First-principles data

Task: estimate the GGA-PBEsol result for ordered Cs0.5Rb0.5MgSb (P4mm, No. 99).
Answer: wavenumber of the lowest-lying optical phonon at the Brillouin zone centre (negative if imaginary) 56.51 cm-1

Task: estimate the GGA-PBEsol result for Ba4Po3S (Pm-3m).
Answer: wavenumber of the lowest-lying optical phonon at the Brillouin zone centre (negative if imaginary) -46.32 cm-1, mean high-frequency relative permittivity 6.650, direction-averaged n(0) 2.579 and optical anisotropy Δn (ne − no) 0.000

Q: What does GGA-PBEsol give for Sr3Ag2Zn2P4 (P-3m1, No. 164)?
A: The wavenumber of the lowest-lying optical phonon at the Brillouin zone centre (negative if imaginary) is 49.06 cm-1.

Task: estimate the MACE-MPA-0 (machine-learned potential) result for ordered Na0.5Li1.5Se (P-4m2, No. 115).
Answer: wavenumber of the lowest-lying optical phonon at the Brillouin zone centre (negative if imaginary) 94.95 cm-1

Q: What does GGA-PBEsol give for Hf4ZnP (I422, No. 97)?
A: The wavenumber of the lowest-lying optical phonon at the Brillouin zone centre (negative if imaginary) is 63.56 cm-1, the 300 K lattice-scattering resistivity in the basal plane is 66.78 μΩ·cm, the c-axis electron-phonon resistivity at 300 K is 38.47 μΩ·cm, the electron-phonon coupling strength λ is 0.546 and the average distance an electron travels between collisions at 300 K is 2.892 nm.

Task: estimate the r2SCAN+D3(BJ) result for Ta2O5 (Cmmm, No. 65).
Answer: wavenumber of the lowest-lying optical phonon at the Brillouin zone centre (negative if imaginary) -30.89 cm-1, mean high-frequency relative permittivity 4.878 and direction-averaged n(0) 2.209
Experimentally, Ta2O5 (phase not stated) has an electronic permittivity of 4.84 (from refractive index squared) and a refractive index of 2.24 (single crystal, at 514.5 nm).

Q: What does r²SCAN give for Cu2TlAlS4 (I-42m, No. 121)?
A: The wavenumber of the lowest-lying optical phonon at the Brillouin zone centre (negative if imaginary) is 60.98 cm-1, the lattice thermal conductivity (κxx + κyy + κzz)/3 at 300 K is 5.579 W/(m·K) and the average lattice thermal conductivity of the isotopically pure crystal at 300 K is 5.605 W/(m·K).

Q: What does SevenNet-0 (machine-learned potential) give for Sc4HfNbCo6 (I4/mmm)?
A: The wavenumber of the lowest-lying optical phonon at the Brillouin zone centre (negative if imaginary) is 20.76 cm-1.

Q: What does GGA-PBEsol give for HfRhSi2 (Pmn21, No. 31)?
A: The wavenumber of the lowest-lying optical phonon at the Brillouin zone centre (negative if imaginary) is 89.57 cm-1, the electron-phonon coupling strength λ is 0.767 and the average distance an electron travels between collisions at 300 K is 2.958 nm.

Q: What does GGA-PBEsol give for Nb2MoRh (Fm-3m, No. 225)?
A: The wavenumber of the lowest-lying optical phonon at the Brillouin zone centre (negative if imaginary) is 159.9 cm-1.

Task: estimate the GGA-PBEsol result for 2H-YCuO2 (P63/mmc, No. 194) (biaxially strained by -0.8% in the (10-10) plane).
Answer: wavenumber of the lowest-lying optical phonon at the Brillouin zone centre (negative if imaginary) 29.96 cm-1, lattice thermal conductivity (κxx + κyy + κzz)/3 at 300 K 15.47 W/(m·K), basal-plane (⊥ c) lattice thermal conductivity at T = 300 K 14.92 W/(m·K), lattice contribution to the c-axis thermal conductivity at 300 K 16.57 W/(m·K) and average lattice thermal conductivity of the isotopically pure crystal at 300 K 15.68 W/(m·K)

Q: What does PET-OMAD-S (machine-learned potential) give for Cs4ZnSb2 (R-3m)?
A: The wavenumber of the lowest-lying optical phonon at the Brillouin zone centre (negative if imaginary) is 40.61 cm-1.

Q: What does GGA-PBEsol give for Pd3In (P63/mmc, No. 194)?
A: The wavenumber of the lowest-lying optical phonon at the Brillouin zone centre (negative if imaginary) is 47.50 cm-1, the 300 K lattice-scattering resistivity in the basal plane is 25.46 μΩ·cm, the c-axis electron-phonon resistivity at 300 K is 15.19 μΩ·cm, the electron-phonon coupling strength λ is 0.300 and the average distance an electron travels between collisions at 300 K is 9.650 nm.

Task: estimate the MACE-MPA-0 (machine-learned potential) result for MoCo (Pmma).
Answer: wavenumber of the lowest-lying optical phonon at the Brillouin zone centre (negative if imaginary) 62.27 cm-1

Q: What does r²SCAN give for CrCu5 (Cmmm, No. 65) (remark: not the ground state)?
A: The wavenumber of the lowest-lying optical phonon at the Brillouin zone centre (negative if imaginary) is 150.1 cm-1.

Q: What does GGA-PBEsol give for BaPtF6 (R-3m, No. 166)?
A: The wavenumber of the lowest-lying optical phonon at the Brillouin zone centre (negative if imaginary) is -39.18 cm-1.

Q: What does rev-vdW-DF2 give for half-Heusler ScRhTe ((001) plane strained biaxially by +2.25%, remaining dimensions unchanged)?
A: The wavenumber of the lowest-lying optical phonon at the Brillouin zone centre (negative if imaginary) is 151.8 cm-1.

Q: What does GGA-PBEsol give for HgIn2Se2Te2 (C2, No. 5)?
A: The wavenumber of the lowest-lying optical phonon at the Brillouin zone centre (negative if imaginary) is 37.71 cm-1.

Q: What does SevenNet-0 (machine-learned potential) give for CsZn2BO3Cl2 (R32, No. 155) (biaxially strained by -1.5% in the (0001) plane)?
A: The wavenumber of the lowest-lying optical phonon at the Brillouin zone centre (negative if imaginary) is 30.72 cm-1.

Q: What does LDA give for InGa2Te2 (R3m, No. 160)?
A: The wavenumber of the lowest-lying optical phonon at the Brillouin zone centre (negative if imaginary) is 66.66 cm-1.

Task: estimate the PET-OMAD-S (machine-learned potential) result for Rb2TeO3 (P321).
Answer: wavenumber of the lowest-lying optical phonon at the Brillouin zone centre (negative if imaginary) 53.45 cm-1

Task: estimate the r²SCAN result for Cd2Au3Si (R-3m).
Answer: wavenumber of the lowest-lying optical phonon at the Brillouin zone centre (negative if imaginary) -54.59 cm-1

Task: estimate the GGA-PBEsol result for InAl2SbAs2 (Cm).
Answer: wavenumber of the lowest-lying optical phonon at the Brillouin zone centre (negative if imaginary) 57.84 cm-1, lattice thermal conductivity (κxx + κyy + κzz)/3 at 300 K 15.82 W/(m·K) and average lattice thermal conductivity of the isotopically pure crystal at 300 K 15.90 W/(m·K)

Q: What does HSE06 give for AgAlSn (F-43m)?
A: The wavenumber of the lowest-lying optical phonon at the Brillouin zone centre (negative if imaginary) is 142.5 cm-1.